When an MFM capacitor at V = 0 (film: Pca21 ZrO₂ (001), both electrodes: W (110)) (8 cation planes thick, bcc W strained to fit the film, abrupt single-domain model, polarization counted from cubic fluorite, with 1/2 F added for each outermost cation at its top interface, polarized away from the top interface, planes counted from the interface that the polarization points away from) is calculated with r²SCAN+rVV10 (remark: not checked against measurements), the g(E_F) for cation layer 7 is 0.0076 per eV per cation and the g(E_F) for cation layer 8 is 0.19 per eV per cation. When substitutional C on an Si site at the coincidence interface between tetragonal MoSi₂(110) and N-terminated hexagonal wurtzite AlN(0001̄) (one solute atom per 0.71 nm², matched at 4:9 surface cells, rotated by 0.1°, AlN strained by -2.8% and -3.1%) is calculated with r2SCAN meta-GGA (remark: not checked against measurements; an idealized interface, with no sites tried inside the AlN; the solute relaxes over 1 Å off that site), the solute segregation energy to the energetically preferred site from a substitutional site in bulk MoSi₂ (negative if bound) is -1.69 eV. When the gas-phase dissociation ZnMe2(NCMe) → ZnMe2 + MeCN (NCMe: acetonitrile) is calculated with CCSD(T)//ωB97X-D3(BJ) (remark: not checked against measurements), the bond dissociation energy at 0 K is 0.22 eV. We ran DD-PBE0 on HSE06 geometries on Zn on Al's site next to Zn on Al's site in alpha-Al2O3 (R-3c) (charge -1, spin 1/2, about C1 symmetry, nucleus: Zn with 6 O at 1.93 to 2.16 Å, part of the defect, 1.96 Å from the atom with the most spin) (remark: HSE06, which gave the structure, may spread the hole too far; the isotropic part lacks core polarization) and found that its ⁶⁷Zn isotropic hyperfine interaction A_iso is -28.0 MHz and its Zn-67 anisotropic HFCC A_dip (A∥ = A_iso + 2A_dip) is 6.11 MHz. When a Ga atom (bonded to 4 O; 3.45 Å from the defect) at interstitial H (charge -1; as a hydroxyl; nearest metals Ga at 2.4 Å, Ga at 2.6 Å, In at 2.6 Å, Ga at 2.7 Å and In at 3.0 Å) in amorphous In-Ga oxide (In:Ga = 1:2) is calculated with HSE06 on r²SCAN geometries (remark: such values missed their lab check; a learned potential made the glass; metals trap two of the electrons, and in HSE06 such forms are almost never as stable as charge +1), the NQCC C_Q for Ga-71 is -22.1 MHz. When the Ca-Ti pair (Ca_Al–Ti_Al) in w-aluminium nitride (charge +1, spin 1/2, about C1 symmetry, nucleus: Ti with 4 N at 1.85 to 1.93 Å, part of the defect, 4.76 Å from the atom with the most spin) is calculated with DD-PBE0 on HSE06 geometries (remark: transition-metal guests' couplings missed their lab check), the isotropic part of the ⁴⁷Ti hyperfine tensor is 0.06 MHz and the A_dip(⁴⁷Ti) (A∥ = A_iso + 2A_dip) is -0.04 MHz. When silver atoms randomly occupying titanium lattice sites in titanium disilicide (TiSi₂) (Fddd) (2.9 per 100 lattice sites, or 9% of the Ti sites, atoms at rest, averaged over directions) is calculated with r²SCAN + Kubo-Greenwood on PBEsol geometries, the ρ_res is 118 μΩ-cm and the specific residual resistivity of the defects ρ_0/c is 41 μΩ cm per % of sites. We ran HSE06 on r²SCAN geometries on an O atom (bonded to 2 In and 2 Zn; 3.28 Å from the defect) at an O vacancy holding one H (charge -1; as H on metal; the missing O was bonded to 1 In and 2 Zn; nearest metals Zn at 1.8 Å, In at 1.9 Å, Zn at 1.9 Å, In at 3.1 Å and Ga at 3.5 Å) in a-InGaZnO (In:Ga:Zn = 3:1:2) (remark: such values missed their lab check; a learned potential made the glass; it may ionize in a larger cell; metals trap two of the electrons, and in HSE06 such forms are almost never as stable as charge +1) and found that its ¹⁷O C_Q is -2.40 MHz. When cobalt metal (Co) (P6₃/mmc) (in uniaxial strain normal to (0001), lateral lattice held) is calculated with GGA-PBEsol (remark: past the first instability in PBEsol), the volume change at 12% tensile strain is 12.0 %, the volume change at 15% tensile strain is 15.0 %, the volume change at 18% tensile strain is 18.0 %, the volume change at 21% tensile strain is 21.0 %, the volume change at 24% tensile strain is 24.0 % and the volume change at 27% tensile strain is 27.0 %. We ran HSE06 on r²SCAN geometries on an O atom (bonded to 2 In and 1 Ga; 2.91 Å from the defect) at an O vacancy with one H 2.2 Å away (charge -1; as H on metal; the missing O was bonded to 2 In and 2 Ga; the metals nearest to the vacant site are In at 1.5 Å, Zn at 1.7 Å, In at 2.3 Å, Ga at 2.8 Å and Ga at 3.7 Å) in a-InGaZnO (In:Ga:Zn = 4:2:3) (remark: such values missed their lab check; a learned potential made the glass; metals trap two of the electrons, and in HSE06 such forms are almost never as stable as charge +1) and found that its ¹⁷O C_Q is 4.97 MHz. When Sn on Mg's site in MgZnO2 (Pmc21) (an ordered alloy, with the pure elements as reservoirs) is calculated with r²SCAN with HSE06 band edges (remark: an unsure finite-size correction; not checked against measurements), the ΔH_f (E_F = E_VBM + E_g/2) is 2.59 eV and the most stable charge state with the Fermi level at midgap is 2 e. We ran r²SCAN+rVV10 on a neutral S atom on Si's site in clean Ge-terminated Si(001)-(2×1) (2.36 nm² cell) and found that its average S–host bond length for S in the second atomic layer is 2.43 Å, its mean S–host bond length in the third atomic layer (between the dimer rows) is 2.47 Å, its mean nearest-neighbour S–host distance in the third atomic layer, below a dimer row is 2.38 Å, its mean S–host bond length in the fourth atomic layer (between the dimer rows) is 2.46 Å and its mean S–host bond length in the ninth atomic layer is 2.45 Å. When the gas-phase dissociative ionization e⁻ + CrO2(OH)(OtBu) → CrO2(OH) + OtBu⁺ (rearranged) + 2 e⁻ is calculated with ωB97M-V//ωB97X-D3(BJ) (remark: not checked against measurements; the double hybrid and the other functionals disagree), the reaction threshold energy from thermochemistry at 0 K is 8.74 eV. When the B-B pair (B_C–B_Si) in 4H-carborundum (4H polytype, charge 0, on the C site with 4 Si at 1.89 Å and the Si site with 4 C at 1.89 to 1.90 Å, atom: B with 3 Si at 1.92 Å, part of the defect) is calculated with r2SCAN meta-GGA, the ground-state partial charge on boron from Bader analysis is -1.82 e. We ran HSE06-D3(BJ)//r²SCAN+rVV10 with a CCSD(T) cluster correction on the etch step (*N)2Si(OH)2 + HF(g) → (*N)SiF(OH)2 + *NH (HF breaking the Si-N back bond; once the site has reacted with 1 H2O; the site also has a dative bond to *NH2) on β-Si3N4(0001) with 6.0 NH2 and 6.0 NH per nm² (1.50 nm² cell) (remark: r2SCAN+rVV10 missed its lab check on barriers; a higher saddle may lie on the way; a lower path may exist; includes the relief of any strain from the step before; other bonds change too) and found that its ΔE‡_rev is 2.50 eV. When a single B adatom on monolayer 1T-SnS2 is calculated with GGA-PBEsol (remark: the same calculation in r2SCAN+rVV10 missed its lab check on barriers), the ΔE_hop, easy direction is 1.955 eV.